Calculated properties

Within r2SCAN, La6Ru3Te (space group P21/m) is found to have a g(E$_F$) of 0.49 per eV per atom. Within r2SCAN, ZrGe (space group Pnma) is found to have a g(E$_F$) of 0.17 per eV per atom.